Computed values

Calculations on SmCo9Si4 in I4/mcm with r2SCAN meta-GGA yield a number of 5d electrons per samarium atom in filled states of 2.4, an occupied Sm 5d band centre relative to EF of -3.01 eV, a number of 3d electrons per cobalt atom in filled states of 7.9, an occupied Co 3d band centre relative to EF of -2.41 eV, a number of 3p electrons per silicon atom in filled states of 3.1 and an occupied Si 3p band centre relative to EF of -4.39 eV.
Calculations on Pt12Ga3Ge in P4/mmm with r2SCAN meta-GGA yield a number of 5d electrons per platinum atom in filled states of 8.9, an occupied Pt 5d band centre relative to EF of -3.49 eV, a number of 4s electrons per gallium atom in filled states of 1.3, an occupied Ga 4s band centre relative to EF of -6.72 eV, a number of 4p electrons per gallium atom in filled states of 2.1 and an occupied Ga 4p band centre relative to EF of -5.00 eV.
Calculations on La2Pt4AsP3 in P-4m2 with r2SCAN meta-GGA yield a number of 4s electrons per arsenic atom in filled states of 1.6, an occupied As 4s band centre relative to EF of -11.76 eV, a number of 4p electrons per arsenic atom in filled states of 3.4, an occupied As 4p band centre relative to EF of -4.72 eV, a number of 3p electrons per phosphorus atom in filled states of 3.5 and an occupied P 3p band centre relative to EF of -4.73 eV.
Calculations on CsTl2AtF2 in P21/m with r2SCAN+rVV10 yield a number of 5p electrons per cesium atom in filled states of 5.9, an occupied Cs 5p band centre relative to the VBM of -7.20 eV, a number of 6s electrons per thallium atom in filled states of 1.8, an occupied Tl 6s band centre relative to the VBM of -3.57 eV, a number of 6p electrons per thallium atom in filled states of 0.7 and an occupied Tl 6p band centre relative to the VBM of -2.52 eV.
With r2SCAN meta-GGA, we obtain for La2Pt2Ga in Cmmm a number of 5d electrons per lanthanum atom in filled states of 2.1, an occupied La 5d band centre relative to EF of -2.78 eV, a number of 4f electrons per lanthanum atom in filled states of 0.2, an occupied La 4f band centre relative to EF of -2.29 eV, a number of 5d electrons per platinum atom in filled states of 8.9 and an occupied Pt 5d band centre relative to EF of -3.47 eV.
With r2SCAN meta-GGA, we obtain for BiCmO3 in C2/m a Cm 5f electron count per atom (filled states) of 7.1, a centre of the filled Cm 5f band with respect to the valence band maximum of -0.94 eV, a number of 2p electrons per oxygen atom in filled states of 4.9 and an occupied O 2p band centre relative to the VBM of -2.84 eV.
With r2SCAN+rVV10, we obtain for Na2LiIBr6 in P1 a number of 5p electrons per iodine atom in filled states of 4.2, a number of 4p electrons per bromine atom in filled states of 5.5 and an occupied Br 4p band centre relative to the VBM of -1.60 eV.
Calculations on TmHO in F-43m with r2SCAN meta-GGA yield a number of 5d electrons per thulium atom in filled states of 1.4, an occupied Tm 5d band centre relative to the VBM of -2.73 eV, a number of 2p electrons per oxygen atom in filled states of 4.9, an occupied O 2p band centre relative to the VBM of -2.50 eV, a number of 1s electrons per hydrogen atom in filled states of 1.2 and an occupied H 1s band centre relative to the VBM of -1.98 eV.
With r2SCAN meta-GGA, we obtain for Ag12GaSn3 in P4/mmm a number of 4d electrons per silver atom in filled states of 9.8, an occupied Ag 4d band centre relative to EF of -5.03 eV, a number of 4s electrons per gallium atom in filled states of 1.5, an occupied Ga 4s band centre relative to EF of -6.31 eV, a number of 4p electrons per gallium atom in filled states of 2.5 and an occupied Ga 4p band centre relative to EF of -3.28 eV.
With r2SCAN meta-GGA, we obtain for Pt8Ga2Sb in C2/m a number of 5d electrons per platinum atom in filled states of 9.0, an occupied Pt 5d band centre relative to EF of -3.28 eV, a number of 4s electrons per gallium atom in filled states of 1.1, an occupied Ga 4s band centre relative to EF of -7.90 eV, a number of 4p electrons per gallium atom in filled states of 2.2 and an occupied Ga 4p band centre relative to EF of -4.71 eV.
With r2SCAN+rVV10, we obtain for Mo2Sb2O11 in R-3m a number of 4d electrons per molybdenum atom in filled states of 3.4, an occupied Mo 4d band centre relative to the VBM of -4.29 eV, a number of 5s electrons per antimony atom in filled states of 0.6, an occupied Sb 5s band centre relative to the VBM of -8.84 eV, a number of 5p electrons per antimony atom in filled states of 1.0 and an occupied Sb 5p band centre relative to the VBM of -5.38 eV.
Calculations on BaPdSnSb in Cmcm with r2SCAN+rVV10 yield a number of 5p electrons per barium atom in filled states of 6.0, an occupied Ba 5p band centre relative to EF of -13.66 eV, a number of 4d electrons per palladium atom in filled states of 9.4, an occupied Pd 4d band centre relative to EF of -3.35 eV, a number of 5s electrons per tin atom in filled states of 1.5 and an occupied Sn 5s band centre relative to EF of -7.31 eV.
Calculations on Ca8Sb4H2O in I4/mmm with r2SCAN meta-GGA yield a number of 5s electrons per antimony atom in filled states of 1.8, an occupied Sb 5s band centre relative to the VBM of -8.45 eV, a number of 5p electrons per antimony atom in filled states of 5.0, an occupied Sb 5p band centre relative to the VBM of -1.49 eV, a number of 2p electrons per oxygen atom in filled states of 5.4 and an occupied O 2p band centre relative to the VBM of -3.83 eV.
With r2SCAN meta-GGA, we obtain for UNpNiOs in F-43m a number of 5f electrons per neptunium atom in filled states of 4.2, an occupied Np 5f band centre relative to EF of -1.02 eV, a number of 3d electrons per nickel atom in filled states of 8.7, an occupied Ni 3d band centre relative to EF of -1.89 eV, a number of 5d electrons per osmium atom in filled states of 6.7 and an occupied Os 5d band centre relative to EF of -2.68 eV.
Calculations on Fe6Zn2Ga in C2/m with r2SCAN meta-GGA yield a number of 3d electrons per iron atom in filled states of 6.8, an occupied Fe 3d band centre relative to EF of -2.44 eV, a number of 3d electrons per zinc atom in filled states of 9.9, an occupied Zn 3d band centre relative to EF of -7.42 eV, a number of 4s electrons per gallium atom in filled states of 1.3 and an occupied Ga 4s band centre relative to EF of -7.50 eV.
With r2SCAN meta-GGA, we obtain for Pd9CuSb2 in P4/mmm a number of 4d electrons per palladium atom in filled states of 9.4, an occupied Pd 4d band centre relative to EF of -2.71 eV, a number of 3d electrons per copper atom in filled states of 9.8, an occupied Cu 3d band centre relative to EF of -1.90 eV, a number of 5s electrons per antimony atom in filled states of 1.6 and an occupied Sb 5s band centre relative to EF of -9.83 eV.
With r2SCAN meta-GGA, we obtain for CaB3O5(OH) in Pna2_1 a number of 1s electrons per hydrogen atom in filled states of 0.4, an occupied H 1s band centre relative to the VBM of -6.22 eV, a number of 2p electrons per boron atom in filled states of 1.1, an occupied B 2p band centre relative to the VBM of -5.23 eV, a number of 2p electrons per oxygen atom in filled states of 5.0 and an occupied O 2p band centre relative to the VBM of -2.98 eV.
Calculations on V2Rh5Ga in Pbam with r2SCAN meta-GGA yield a number of 3d electrons per vanadium atom in filled states of 3.7, an occupied V 3d band centre relative to EF of -2.64 eV, a number of 4d electrons per rhodium atom in filled states of 8.3, an occupied Rh 4d band centre relative to EF of -3.20 eV, a number of 4s electrons per gallium atom in filled states of 1.1 and an occupied Ga 4s band centre relative to EF of -7.78 eV.
Calculations on LaSc2NiRh2Sn3 in Amm2 with r2SCAN meta-GGA yield a number of 3d electrons per nickel atom in filled states of 8.9, an occupied Ni 3d band centre relative to EF of -2.05 eV, a number of 4d electrons per rhodium atom in filled states of 8.4, an occupied Rh 4d band centre relative to EF of -2.32 eV, a number of 5s electrons per tin atom in filled states of 1.4 and an occupied Sn 5s band centre relative to EF of -7.78 eV.
Calculations on La5Ti5O17 in Pnnm with r2SCAN+U yield a number of 2p electrons per oxygen atom in filled states of 4.9 and an occupied O 2p band centre relative to EF of -5.42 eV.
Calculations on Ca8Pt2Zn in Cm with r2SCAN meta-GGA yield a number of 5d electrons per platinum atom in filled states of 9.5, an occupied Pt 5d band centre relative to EF of -3.16 eV, a number of 3d electrons per zinc atom in filled states of 10 and an occupied Zn 3d band centre relative to EF of -7.09 eV.
With r2SCAN+rVV10, we obtain for Tl3CaIn3I8 in R-3m a number of 5p electrons per iodine atom in filled states of 5.3 and an occupied I 5p band centre relative to the VBM of -2.33 eV.
With r2SCAN meta-GGA, we obtain for Ba3ZrTi2O9 in P-3m1 a number of 5p electrons per barium atom in filled states of 5.9, an occupied Ba 5p band centre relative to the VBM of -10.24 eV, a number of 4d electrons per zirconium atom in filled states of 1.9, an occupied Zr 4d band centre relative to the VBM of -2.96 eV, a number of 3d electrons per titanium atom in filled states of 2.0 and an occupied Ti 3d band centre relative to the VBM of -2.88 eV.
With r2SCAN+U+rVV10, we obtain for Ni(O2)Cl in P-1 a number of 3d electrons per nickel atom in filled states of 8.2, an occupied Ni 3d band centre relative to EF of -4.16 eV, a number of 3p electrons per chlorine atom in filled states of 5.5, an occupied Cl 3p band centre relative to EF of -3.70 eV, a number of 2p electrons per oxygen atom in filled states of 4.2 and an occupied O 2p band centre relative to EF of -5.32 eV.
With r2SCAN meta-GGA, we obtain for Ba2PdPoO6 in Fm-3m a number of 2p electrons per oxygen atom in filled states of 5.0 and an occupied O 2p band centre relative to the VBM of -2.98 eV.
Calculations on Na2ZnPH in P2_1/m with r2SCAN meta-GGA yield a number of 3d electrons per zinc atom in filled states of 10, an occupied Zn 3d band centre relative to the VBM of -6.98 eV, a number of 3p electrons per phosphorus atom in filled states of 4.8, an occupied P 3p band centre relative to the VBM of -1.87 eV, a number of 1s electrons per hydrogen atom in filled states of 1.6 and an occupied H 1s band centre relative to the VBM of -3.89 eV.
Calculations on URu2Rh in P4/mmm with r2SCAN meta-GGA yield a number of 6d electrons per uranium atom in filled states of 3.2, an occupied U 6d band centre relative to EF of -3.27 eV, a number of 5f electrons per uranium atom in filled states of 2.8, an occupied U 5f band centre relative to EF of -1.71 eV, a number of 4d electrons per ruthenium atom in filled states of 7.1 and an occupied Ru 4d band centre relative to EF of -2.59 eV.
With r2SCAN+rVV10, we obtain for KIn3Cl6 in P21/c a number of 3p electrons per potassium atom in filled states of 6.0, an occupied K 3p band centre relative to the VBM of -12.75 eV, a number of 5s electrons per indium atom in filled states of 1.5, an occupied In 5s band centre relative to the VBM of -2.59 eV, a number of 5p electrons per indium atom in filled states of 1.0 and a number of 3p electrons per chlorine atom in filled states of 5.5.
With r2SCAN+rVV10, we obtain for Na3Sr2US6 in C2/m a number of 6d electrons per uranium atom in filled states of 2.7, a number of 5f electrons per uranium atom in filled states of 2.8, an occupied U 5f band centre relative to the VBM of -0.82 eV, a number of 3p electrons per sulfur atom in filled states of 5.0 and an occupied S 3p band centre relative to the VBM of -1.71 eV.
With r2SCAN+rVV10, we obtain for Ba3Sb4O in P2_1/c a number of 5p electrons per barium atom in filled states of 5.9, an occupied Ba 5p band centre relative to the VBM of -13.12 eV, a number of 5s electrons per antimony atom in filled states of 1.8, an occupied Sb 5s band centre relative to the VBM of -8.84 eV, a number of 5p electrons per antimony atom in filled states of 3.8 and an occupied Sb 5p band centre relative to the VBM of -2.07 eV.
With r2SCAN meta-GGA, we obtain for TiPtAu in P4/nmm a number of 3d electrons per titanium atom in filled states of 2.8, an occupied Ti 3d band centre relative to EF of -2.56 eV, a number of 5d electrons per platinum atom in filled states of 8.9, an occupied Pt 5d band centre relative to EF of -3.68 eV, a number of 5d electrons per gold atom in filled states of 9.6 and an occupied Au 5d band centre relative to EF of -5.04 eV.
With r2SCAN meta-GGA, we obtain for Sr3CaAu4 in Im-3m a number of 5d electrons per gold atom in filled states of 9.9 and an occupied Au 5d band centre relative to EF of -4.65 eV.